compound	space group	case	theory	remark	result
wurtzite Al0.67Sc0.33N with Ca on 2.08% of the cation sites and O on 2.08% of the anion sites	-	stress-free, one quasi-random Al31Sc16CaN47O cell, single domain	r2SCAN+rVV10	this method missed its lab check	piezoelectric constant d33 27.1 pm/V; piezoelectric constant d31 -9.7 pm/V; piezoelectric constant d15 -2.5 pm/V; piezoelectric constant d33,f of a clamped film (along c) 13.83 pm/V
silicon (Si)	Fd-3m, no. 227	interstitial Co at the (111) extrinsic stacking fault, charge +1	PBEsol on r2SCAN geometries	not checked against measurements	segregation energy (on the lowest site in or beside the fault, negative if bound) 0.003 eV